{"formula": "non-crystalline HfO2 with 6.7 surface OH groups per square nanometer", "case": "reaction C4H10O3P* + H2 → BuPO3H2 + H* at a full inhibitor layer of butylphosphonic acid (bound by BuPO3H2 + OH* → PC4H10O3* + H2O; 3.3 per nm²), surface cell area 1.19 nm²", "xc": "ωB97M-V//r²SCAN+rVV10", "remark": "r2SCAN+rVV10 missed its lab check on layers' densities and losses; one patch of a glass that a learned potential made", "activation energy Ea referenced to the adsorbed state [eV]": 1.82, "TS energy relative to separated reactants [eV]": 1.79, "energy of the separated products relative to the separated reactants [eV]": 3.80}
{"formula": "isolated Ar⁰–Lu⁰ atom pair", "case": "pair energy minus the sum of the isolated-atom energies, lowest state found", "xc": "scalar-relativistic CCSD(T)", "remark": "not checked against measurements", "interaction energy at a separation of 1.6 Å [eV]": 15.15, "interaction energy at a separation of 1.8 Å [eV]": 7.395, "interaction energy at a separation of 2 Å [eV]": 3.627, "interaction energy at a separation of 2.2 Å [eV]": 1.851, "interaction energy at a separation of 2.4 Å [eV]": 1.022, "interaction energy at a separation of 2.6 Å [eV]": 0.615}